| Formula | Symmetry | Case | Method | Remark | Result |
|---|---|---|---|---|---|
| Au2AsPO8 | C2, monoclinic | - | DFT (PBE) | - | shortest As nearest-neighbour distance 1.732 angstrom; first-shell As bond distance (max.) 1.737 angstrom |
| ordered Cd0.5Zn0.5S | R3m, rhombohedral | - | PET-MAD-S 1.6 (machine-learned potential) | - | average volume per atom 22.4 Å³/atom |
| ordered Cd0.5Zn0.5SnO3 | R3, rhombohedral | - | DFT (PBEsol) | doubtful | average ε_∞ 4.910; static refractive index n(0) averaged over directions 2.216 |
| ordered Mg0.25Cd0.25Zn0.5O | Cm, monoclinic | +1% biaxial strain in the (001) plane | PBE+D4 | - | computed direct band gap 0.733 eV |
| BiAlPAs | R3m | on the lattice of InAlPAs | DFT (PBE) | - | density of states within about 0.2 eV of the Fermi energy 0.313 states/eV per atom |
| NiB | Pm-3m, cubic | - | PET-OMat-S (machine-learned potential) | - | longitudinal wave speed c_L in a polycrystal 6.809 km s⁻¹; polycrystalline transverse sound velocity 2.500 km s⁻¹; Debye temperature Θ_D from the average sound velocity 423.6 K |
| AlCuNBr | I212121, orthorhombic | -0.8% biaxial strain in the (001) plane | DFT (PBEsol) | - | computed electronic band gap 0.24 eV |
| HfZn2GeO6 | R3, rhombohedral | - | HSE06@PBE | - | computed electronic band gap 4.98 eV |
| antifluorite Li2Te | - | +2.25% uniaxial strain along [001] | DFT (PBE) | - | strain-induced change in total energy 1.320 meV/atom; uniaxial normal stress (compression negative) 0.878 GPa |
| ordered Zr1.5Hf1.5N4 | R-3m, rhombohedral | - | WC | - | computed direct band gap 0.797 eV |
| GeY2S4 | I-4m2, tetragonal | - | MACE-MPA-0 (machine-learned potential) | - | average volume per atom 23.9 Å³/atom |
| WCu2S2Se2 | - | nanosheet, -0.8% biaxial strain in its plane | DFT-LDA | - | hole effective mass m_h* harmonically averaged over directions 0.493 m₀ |
| VGaC2 | P63mc, hexagonal | - | revTPSS | - | computed electronic band gap 0.42 eV |
| V2Ba3Si4O14 | C2, monoclinic | - | PBE+U | - | average volume per atom 13.9 Å³/atom |
| WZrS2Te2 | P3m1 | - | rVV10 | - | average volume per atom 24.5 Å³/atom |
| AuCs2F4 | I4/mmm, tetragonal | - | PET-MAD-S 1.6 (machine-learned potential) | - | formation enthalpy -2.15 eV/atom |
| TaBiPb2O6 | R-3, rhombohedral | -1% uniaxial strain along [11-20] | DFT (PBE) | - | average volume per atom 15.5 Å³/atom |
| ordered Sn0.1Ge0.9 | Imm2, orthorhombic | - | GFN1-xTB (tight binding) | - | average volume per atom 25.0 Å³/atom |
| Zr3HfO8 | Amm2 | - | SCAN | - | electron effective mass 0.87 m₀ |
| ordered Sn0.25Ge0.25Si0.5O2 | P3, trigonal | at 8 GPa | HSE06@PBE | - | computed electronic band gap 4.90 eV |
| IrAl2 | P4/mmm, tetragonal | - | DFT (PBE) | doubtful | average electron speed at the Fermi level 8.354 10⁵ m/s |
| Pb3WO5BrCl | Cmcm | -3% biaxial strain in the (010) plane | PBEsol0 | - | computed direct band gap 4.258 eV |
| CrMo2TiB4 | Amm2, orthorhombic | +2% biaxial strain in the (100) plane | DFT (PBE) | - | average volume per atom 10.2 Å³/atom |
| FeAgK2F6 | Fm-3m, cubic | -2% uniaxial strain along [111] | PBE+U | not the ground state | largest single-site spin moment (m_max) 4.340 μ_B |